YRhO3 (Pnma)
functional: r²SCAN
electron mass (along a): 1.9 m_e
electron mass (along c): 2.0 m_e

KZr2(AsO4)3 (R-3c)
functional: r²SCAN
electron mass (in the ab plane): 5.0 m_e
electron mass (along c): 2.9 m_e